Calculated properties

Q: What does PBEsol+SOC give for Sc2RuNi [P4/mmm, No. 123]?
A: The density of states within about 0.2 eV of the Fermi energy is 0.413 states/eV per atom.

Q: What does SCAN give for LuCo2Ge2 [I4/mmm, No. 139]?
A: The density of states within about 0.2 eV of the Fermi energy is 0.423 states/eV per atom.

Task: estimate the DFT-r2SCAN result for ZrPd2Au [I4/mmm, No. 139] (external pressure of 10 GPa).
Answer: density of states within about 0.2 eV of the Fermi energy 0.305 states/eV per atom and average Fermi velocity 6.257 10⁵ m/s

Q: What does vdW-DF2 give for Hf2TiTe6 [P-3m1] (-1% biaxial strain in the (0001) plane)?
A: The density of states within about 0.2 eV of the Fermi energy is 0.365 states/eV per atom.

Q: What does DFT-r2SCAN give for BaHgAsH [P4/nmm]?
A: The density of states within about 0.2 eV of the Fermi energy is 0.099 states/eV per atom.

Q: What does N12 give for Nb2RuAl3 [R-3m, No. 166]?
A: The density of states within about 0.2 eV of the Fermi energy is 0.844 states/eV per atom.

Task: estimate the DFT-PBEsol result for Sr2MgAl [P4mm, No. 99] (remark: doubtful).
Answer: density of states within about 0.2 eV of the Fermi energy 0.849 states/eV per atom

Q: What does DFT-PBEsol give for RuCu4Al5 [P4/mmm, No. 123]?
A: The density of states within about 0.2 eV of the Fermi energy is 0.212 states/eV per atom, the G_VRH is 69.34 GPa, the Hill Young's modulus E_H is 179.5 GPa, the elastic constant C11 is 198.9 GPa, the elastic constant C12 is 123.4 GPa and the elastic constant C13 is 110.7 GPa.

Task: estimate the DFT-PBEsol result for Mn4ZnSSeTe3 [Cm, No. 8] (remark: not the ground state).
Answer: density of states within about 0.2 eV of the Fermi energy 0.450 states/eV per atom, spin polarization near the Fermi level -54.52 % and maximum site-projected spin moment 4.308 μ_B

Task: estimate the DFT-r2SCAN result for Fe2Ni3Pd [P4/mmm].
Answer: density of states within about 0.2 eV of the Fermi energy 0.820 states/eV per atom, spin polarization near the Fermi level -61.56 %, G_VRH 73.26 GPa, Hill Young's modulus E_H 195.3 GPa, elastic constant C11 317.2 GPa and elastic constant C12 98.73 GPa

Q: What does DFT-PBEsol give for ZrTiV4 [F-43m]?
A: The density of states within about 0.2 eV of the Fermi energy is 1.989 states/eV per atom, the G_VRH is 3.38 GPa, the Hill Young's modulus E_H is 10.07 GPa, the elastic constant C11 is 155.1 GPa, the elastic constant C12 is 152.8 GPa and the elastic constant C44 is 6.78 GPa.

Task: estimate the WC result for SrIr2Zn [R-3m].
Answer: density of states within about 0.2 eV of the Fermi energy 0.849 states/eV per atom and average Fermi velocity 2.460 10⁵ m/s

Task: estimate the rMS-RPBEl result for Ti4NiCu3 [P4mm, No. 99].
Answer: density of states within about 0.2 eV of the Fermi energy 0.633 states/eV per atom

Q: What does DFT (LDA) give for ScSnTe [P4/nmm, No. 129] (external pressure of 2 GPa)?
A: The density of states within about 0.2 eV of the Fermi energy is 0.482 states/eV per atom.

Q: What does DFT-HSE06 give for HfCo2B2 [I4/mmm, No. 139]?
A: The density of states within about 0.2 eV of the Fermi energy is 0.222 states/eV per atom, the G_VRH is 190.1 GPa, the Hill Young's modulus E_H is 458.5 GPa, the elastic constant C11 is 489.9 GPa, the elastic constant C12 is 152.2 GPa and the elastic constant C13 is 160.4 GPa.

Task: estimate the DFT-HSE06 result for Nb3Ir2NiZnAl2 [Amm2, No. 38].
Answer: density of states within about 0.2 eV of the Fermi energy 0.278 states/eV per atom

Task: estimate the DFT-PBEsol result for CuPbBi [F-43m, No. 216].
Answer: density of states within about 0.2 eV of the Fermi energy 0.340 states/eV per atom, average Fermi velocity 5.991 10⁵ m/s, G_VRH 14.75 GPa, Hill Young's modulus E_H 41.07 GPa, elastic constant C11 114.7 GPa and elastic constant C12 37.94 GPa

Q: What does r²SCAN+rVV10 give for Ca2Ge4AsP3 [Pm, No. 6]?
A: The density of states within about 0.2 eV of the Fermi energy is 0.060 states/eV per atom.

Q: What does DFT-HSE06 give for YPd4Ag [F-43m, No. 216]?
A: The density of states within about 0.2 eV of the Fermi energy is 0.606 states/eV per atom.

Q: What does DFT-HSE06 give for LaSc2NC2 [P-3m1] (on the lattice of LaSc2NO2)?
A: The density of states within about 0.2 eV of the Fermi energy is 0.705 states/eV per atom.

Task: estimate the DFT-r2SCAN result for AgLa [Pm-3m, No. 221] (cell parameters taken from MgLa).
Answer: density of states within about 0.2 eV of the Fermi energy 0.853 states/eV per atom and average Fermi velocity 5.095 10⁵ m/s

Task: estimate the LAK result for CsKO2Cl [Cm, No. 8].
Answer: density of states within about 0.2 eV of the Fermi energy 1.726 states/eV per atom

Task: estimate the HSE06+D3(BJ) result for NbTiS3Te [P3m1, No. 156].
Answer: density of states within about 0.2 eV of the Fermi energy 0.457 states/eV per atom, elastic constant C11 80.01 GPa, elastic constant C12 128.7 GPa, elastic constant C13 6.15 GPa, elastic constant C33 81.35 GPa and elastic constant C44 16.19 GPa

Q: What does DFT-HSE06 give for TiIr [Pm-3m, No. 221]?
A: The density of states within about 0.2 eV of the Fermi energy is 1.464 states/eV per atom and the energy relative to the Cmmm phase is 208.4 meV per atom.

Task: estimate the HISS result for La2PtAu [P4/mmm, No. 123] (remark: doubtful).
Answer: density of states within about 0.2 eV of the Fermi energy 0.625 states/eV per atom and average Fermi velocity 6.559 10⁵ m/s

Task: estimate the HSE12s result for Ti2ZnGe3 [Amm2, No. 38] (+2% equibiaxial strain in (100), other strain components zero).
Answer: density of states within about 0.2 eV of the Fermi energy 0.388 states/eV per atom, energy difference ΔE with respect to the unstrained lattice 10.04 meV per atom and average in-plane normal stress (+ tensile, − compressive) 4.925 GPa

Task: estimate the r²SCAN+rVV10 result for A15 Mo3Pt [Pm-3n, No. 223].
Answer: density of states within about 0.2 eV of the Fermi energy 1.024 states/eV per atom

Q: What does DFT-PBEsol give for YRh2B2 [Fddd]?
A: The density of states within about 0.2 eV of the Fermi energy is 0.430 states/eV per atom, the G_VRH is 41.62 GPa, the Hill Young's modulus E_H is 116.3 GPa, the Poisson's ratio (Voigt–Reuss–Hill average) is 0.397, the polycrystalline longitudinal elastic wave velocity v_l is 5.702 km s⁻¹ and the S-wave velocity of the polycrystalline material is 2.355 km s⁻¹.

Task: estimate the DFT-HSE06 result for HfWPt4 [Pmmm, No. 47].
Answer: density of states within about 0.2 eV of the Fermi energy 0.368 states/eV per atom

Task: estimate the r²SCAN+SOC result for Ti2ZnGa3 [R-3m, No. 166].
Answer: density of states within about 0.2 eV of the Fermi energy 0.563 states/eV per atom

Task: estimate the OFR2 result for SrMgAgSn2 [I-4m2, No. 119] (+3% uniaxial deformation along [001], cell otherwise fixed).
Answer: density of states within about 0.2 eV of the Fermi energy 0.225 states/eV per atom, energy difference ΔE with respect to the unstrained lattice 6.753 meV per atom and longitudinal stress in uniaxial tension (+) or compression (−) 2.839 GPa

Task: estimate the DFT-r2SCAN result for NbW5 [P-3m1].
Answer: density of states within about 0.2 eV of the Fermi energy 0.345 states/eV per atom, unscreened plasma energy averaged over polarisation directions 7.181 eV, ω_p (basal plane) 7.208 eV, ħω_p,c 7.124 eV, product of resistivity and electron mean free path, averaged over directions 9.426 10⁻¹⁶ Ω m² and product of resistivity and electron mean free path in the ab plane 9.448 10⁻¹⁶ Ω m²